Task: estimate the r²SCAN result for La2W3O12 (lanthanum(III) tungstate) [C2/c].
Answer: elastic modulus c44 27.4 GPa, elastic modulus c55 21.2 GPa, elastic modulus c66 41.4 GPa, elastic modulus c15 -1.4 GPa, elastic modulus c25 -5.3 GPa and elastic modulus c35 8.5 GPa

Task: estimate the r²SCAN+rVV10 result for InSe (indium(II) selenide) [Pmmn].
Answer: indium 5s density of states at the Fermi energy per eV per indium atom 0.11, indium 5p density of states at the Fermi energy per eV per indium atom 0.065 and selenium 4p density of states at the Fermi energy per eV per selenium atom 0.086

Q: What does r²SCAN+rVV10 give for PbBOF3 [P21/c]?
A: The volume is 11.7 Å³/atom.

Q: What does r²SCAN+rVV10 give for Cs3Pr2HoSe6 [C2/m]?
A: The Ho–Se nearest-neighbor distance is 2.88 angstrom, the Pr–Se nearest-neighbor distance is 2.99 angstrom and the Cs–Se nearest-neighbor distance is 3.56 angstrom.